Simulation summary

monoclinic hafnium dioxide (P2$_1$/c), (W$_\text{Hf}$ + V$_\text{Hf}$) complex by HSE (remark: the host may rearrange around W_Hf–v_Hf(+1); the host may rearrange around W_Hf–v_Hf(0); W_Hf–v_Hf can rearrange into a lower defect) → metastable ε(1+/0) − E$_v$ 1.81 eV, metastable E$_c$ − ε(1+/0) 3.88 eV
monoclinic ZrO2 (P21/c), Al on Zr's site next to Y on Zr's site by r²SCAN → metastable ε(1-/2-) − E$_v$ 0.63 eV